Calculations on helium trapped by the titanium vacancy in TiSi (Pnma) with r2SCAN meta-GGA (remark: not checked against measurements) yield a base-10 logarithm of the number of vacancies per host atom needed to bind half of the helium atoms at 100 °C of -38.3, a base-10 logarithm of the number of vacancies per host atom needed to bind half of the helium atoms at 400 °C of -21.2 and a base-10 logarithm of the number of vacancies per host atom needed to bind half of the helium atoms at 800 °C of -13.3.